Calculated properties

Crystal & Case & Method & Remark & Result \\
\hline
gas-phase reaction MoCl5 + SiH(OSiH3)3 → MoHCl4 + SiCl(OSiH3)3 & second reactant: a molecular model of a hydride; surface modeled: silica & PBE0-D3(BJ)//ωB97X-D3(BJ) & not checked against measurements & enthalpic barrier at 298 K from infinitely separated reactants along the doublet reaction path 20.6 kJ/mol \\
gas-phase reaction Si(CH3)3(N(CH3)2) + SiH(NH2)3 → SiH(CH3)3 + Si(NH2)3(N(CH3)2) & second reactant: a molecular model of a hydride on nitride; surface modeled: silicon nitride & r²SCAN-D4//ωB97X-D3(BJ) & not checked against measurements & H(TS) − H(separated reactants) at 298 K on the singlet (S = 0) surface 92.8 kJ/mol \\
gas-phase reaction ZnMe(NiPr2) → ZnMe(NHiPr) + propene & - & CCSD(T)//PBE0-D3(BJ) & not checked against measurements & one-step enthalpic barrier at 298 K 256.5 kJ/mol \\
gas-phase protolysis Ni(CH2CHCH2)Cp + HI → NiCpI + CH3CHCH2 & - & PW6B95-D3(BJ)//ωB97X-D3(BJ) & the same calculation in ωB97M-V missed its lab check on activation energies & enthalpy barrier at 298 K with respect to the free reactants on the triplet potential energy surface 57.5 kJ/mol \\
the gas-phase reaction MoCpEt(CO)3 + NH3 → MoEt(NH2)(CO)3 + CpH & - & r²SCAN-D4//PBE0-D3(BJ) & not checked against measurements; the saddle lies below the separated products; the barrier from the reactants' complex may be much higher & Δ‡H (one step, 298 K, from separated reactants) 160.7 kJ/mol \\
vapor-phase conversion of Mo(CO)5 into Mo(C2H5)I(CO)5 via CH3CH2I oxidative addition & - & ωB97M-V//ωB97X-D3(BJ) & this method missed its lab check on activation energies; backside and radical paths weren't searched & H(TS) − H(separated reactants) at 298 K on the singlet (S = 0) surface 67.2 kJ/mol \\
the gas-phase reaction GaH2(NHMe) → GaH3 + HN=CH2 & - & PBE0-D3(BJ) & not checked against measurements; the saddle lies below the separated products & one-step enthalpic barrier at 298 K 156.5 kJ/mol; single-step entropy of the transition state relative to the reactants at 298 K and 1 bar -8 J/(mol K) \\
gas-phase reaction NCCHO → HCN + CO & - & ωB97M-V//PBE0-D3(BJ) & this method missed its lab check on main-group barriers & enthalpy barrier at 298 K for one step 267.2 kJ/mol \\
gas-phase reaction Rh(EtCp)(cod) → RhH(cod) + cyclo[C(CHCH3)CHCHCHCH] & cod: 1,5-cyclooctadiene & RPBE//PBE0-D3(BJ) & the same calculation in ωB97M-V missed its lab check on main-group barriers & enthalpy barrier at 298 K for one step 285.7 kJ/mol \\
gas-phase reaction BaCp2 + H2O → BaCp(OH) + CpH & - & ωB97M(2)//PBE0-D3(BJ) & not checked against measurements; the saddle lies below the separated products; the barrier from the reactants' complex may be much higher & Δ‡H (one step, 298 K, from separated reactants) 26.5 kJ/mol \\
gas-phase reaction Al(EtCp)Cl2 → AlHCl2 + cyclo[C(CHCH3)CHCHCHCH] & - & ωB97M(2)//PBE0-D3(BJ) & the same calculation in ωB97M-V missed its lab check on main-group barriers; a bond opens before this saddle, over an unknown barrier & enthalpy barrier at 298 K for one step 196.0 kJ/mol \\
the gas-phase protolysis TiF4 + HCOOH → Ti(HCOO)F3 + HF & - & CCSD(T)//ωB97X-D3(BJ) & the same calculation in ωB97M-V missed its lab check on activation energies; the saddle lies below the separated products; its basis overbinds saddles with such heavy atoms, so the barrier is probably too low & H(TS) − H(separated reactants) at 298 K on the singlet (S = 0) surface 16.4 kJ/mol \\
the gas-phase reaction Mo(OtBu)6 → Mo(OH)(OtBu)5 + Me2C=CH2 & - & PBE0-D3(BJ) & not checked against measurements & one-step enthalpic barrier at 298 K 187.5 kJ/mol; single-step entropy of the transition state relative to the reactants at 298 K and 1 bar 5 J/(mol K) \\
gas-phase reaction Ir(EtCp)(cod) + NH3 → Ir(NH2)(cod) + EtCpH & cod: 1,5-cyclooctadiene & CCSD(T)//ωB97M-V & not checked against measurements; the saddle lies below the separated products; the barrier from the reactants' complex may be much higher & Δ‡H (one step, 298 K, from separated reactants) 142.6 kJ/mol \\
gas-phase reaction MoOCl4 + Si(OH)2(OSiH3)2 → Mo(OSi(OH)(OSiH3)2)(OH)Cl4 & second reactant: a molecular model of a geminal silanol; surface modeled: silica & PBE0-D3(BJ)//ωB97X-D3(BJ) (ωB97X-V for some structures) & not checked against measurements & H(TS) − H(separated reactants) at 298 K on the singlet (S = 0) surface 81.9 kJ/mol \\
gas-phase reaction Al(MeCp)I2 → AlHI2 + cyclo[C(CH2)CHCHCHCH] & - & ωB97M-V//PBE0-D3(BJ) & this method missed its lab check on main-group barriers; a bond opens before this saddle, over an unknown barrier & enthalpy barrier at 298 K for one step 218.2 kJ/mol \\